DFT results

| Formula | Space group | System | Theory | Defect's acceptor level, above the valence-band top [eV] | Defect's deepest level, from the nearer band edge [eV] |
|---|---|---|---|---|---|
| 8H-CSi | P6₃mc | Mg at the Si position | r²SCAN, against HSE06's band edges | 0.97 | 1.22 |